Calculated properties

methylated amorphous SiO2 with 2.8 Si-CH3/nm² and 1.4 OH/nm² (model of SiOCH), H2 adsorbed on a full inhibitor layer of (dimethylamino)trimethylsilane (bound by SiMe3(NMe2) + H* → SiC3H9* + C2H7N; 0.7 per nm²), 1.45 nm² of surface per supercell / transition-state theory on rev-vdW-DF2//r2SCAN+rVV10 (remark: r2SCAN+rVV10 missed its lab check on layers' densities and losses; one patch of a glass that a learned potential made; the slab may have a lower form) / log10 of the rate constant of molecular desorption in s⁻¹ (150 °C) 11.9 / log10 of the rate constant of molecular desorption in s⁻¹ (250 °C) 11.8 / log10 of the rate constant of molecular desorption in s⁻¹ (350 °C) 11.7 / log10 of the rate constant of molecular desorption in s⁻¹ (450 °C) 11.6
InGaZnO4 in the amorphous phase, O atom (neighbours Ga at 1.87 Å (which has 3 O), Zn at 1.98 Å (4 O), Zn at 2.01 Å (4 O), Zn at 2.11 Å (6 O); 2.68 Å from the defect) at an O vacancy (charge +1; the missing O was bonded to 1 In, 1 Ga and 1 Zn; nearest metals Ga at 1.7 Å, Zn at 2.1 Å, In at 2.2 Å, Zn at 2.8 Å and Zn at 3.0 Å) / LAK on r2SCAN geometries (remark: a learned potential made the glass; this form is never the stable one in HSE06) / net s spin on the atom (in its PAW sphere) 0.004 electrons / net p spin on the atom (in its PAW sphere) 0.051 electrons
a parallel bilayer of PtSe2 on GaSe in AbbA AbC stacking, sites lettered from the bottom, anions in capitals, strained to a common lattice / optB86b-vdW (remark: not checked against measurements) / electrostatic potential step (vacuum above minus below) -86.8 mV
*AlH2(CH3) → *AlH2 + *CH3 on the Al-terminated (100) facet of RuAl / r2SCAN+rVV10//rev-vdW-DF2 (remark: the same calculation in rev-vdW-DF2 missed its lab check) / activation barrier from the adsorbed reactant 1.44 eV / energy of the transition state relative to the gas-phase reactant -1.22 eV